DFT results

Formula & Space group & Theory & Result \\
\hline
monoclinic BaCaSn2Sb4 & No. 11 & r2SCAN & density ρ 5.53 g/cm3; decomposition energy (negative if stable) 50 meV/atom; atomisation energy per atom 3.18 eV atom⁻¹; density of states at the Fermi level 0.04 per eV per atom \\
ScHf(CN2)2N & P3c1 & r2SCAN+rVV10 & mean atomic volume 12.7 Å^3/atom \\
cubic Na3Sn & No. 225 & r2SCAN & excess of occupied over unoccupied states in the immediate vicinity of E_F 6 %; electronic density of states N(E) just above or just below E_F, whichever is smaller 0.61 per eV per atom \\
rhombohedral bismuth zinc titanate & No. 146 & r2SCAN & density ρ 8.15 g/cm3; decomposition energy (negative if stable) 31 meV/atom; atomisation energy per atom 4.74 eV atom⁻¹ \\